amorphous In-Zn-O with In:Zn = 2:1, In atom (bonded to 5 O; 3.93 Å from the defect) at interstitial H (charge -1; as a hydroxyl; nearest metals Zn at 2.5 Å, Zn at 2.6 Å, Zn at 2.6 Å, In at 2.7 Å and In at 2.8 Å) / HSE06 on r2SCAN geometries (remark: such values missed their lab check, which had only other elements; a learned potential made the glass; it may ionize in a larger cell; metals trap two of the electrons, and in HSE06 such forms are almost never as stable as charge +1) / quadrupole coupling constant C_Q of ¹¹⁵In: -210 MHz
amorphous In-Zn-O with In:Zn = 5:1, In atom (bonded to 6 O; to 7 O without the defect; 3.42 Å from the defect) at an O vacancy holding one H (charge +1; as H on metal; the missing O was bonded to 3 In and 1 Zn; nearest metals In at 1.8 Å, In at 2.0 Å, Zn at 2.2 Å, In at 2.4 Å and In at 3.4 Å) / HSE06 on r2SCAN geometries (remark: such values missed their lab check, which had only other elements; a learned potential made the glass; includes a lasting rearrangement of the glass) / quadrupole coupling constant C_Q of ¹¹⁵In: -151 MHz
In-Ga-Zn oxide (amorphous, 3:2:1 metal atomic ratio), In atom (bonded to 4 O and 1 H; to 5 O without the defect; 2.07 Å from the defect) at an O vacancy holding two H (charge 0; as two H on metals; the missing O was bonded to 1 In, 1 Ga and 1 Zn; nearest metals Ga at 1.8 Å, Zn at 1.9 Å, In at 2.2 Å, Ga at 3.2 Å and Ga at 3.5 Å) / LAK on r2SCAN geometries (remark: such values missed their lab check, which had only other elements; a learned potential made the glass) / quadrupole coupling constant C_Q of ¹¹⁵In: -178 MHz